Simulation summary

1. zirconium disulfide (R3̄m): the study of doping limits (r²SCAN+rVV10, against HSE06's band edges) n-type doping limit below the conduction-band bottom -0.77 eV, p-type doping limit above the valence-band top 0.93 eV
2. CaSn₄Te₅ (I4/mmm), temperature: 300, doping: 20: r²SCAN with spin-orbit coupling conductivity mass with 10²⁰ electrons per cm³ at 300 K 0.24 mₑ, peak power factor with electrons at 300 K for 10 fs 6.3 μW/(cm K²), peak power factor with electrons at 300 K for 10 fs along the best axis 7.8 μW/(cm K²), conductivity mass with 10²⁰ holes per cm³ at 300 K 0.14 mₑ, peak power factor with holes at 300 K for 10 fs 5.5 μW/(cm K²), peak power factor with holes at 300 K for 10 fs along the best axis 23.7 μW/(cm K²)
3. (0 0 1) Ti₅NbFe₄ surface (P4/mmm): BEEF-vdW, on RPBE's structures adsorption energy of H by BEEF-vdW -0.74 eV, adsorption energy of OH by BEEF-vdW -2.07 eV, adsorption energy of H less that of OH by BEEF-vdW 1.33 eV
4. NaCu₂NbS₄ (Pc), no spin: r²SCAN energy of formation -0.91 eV per atom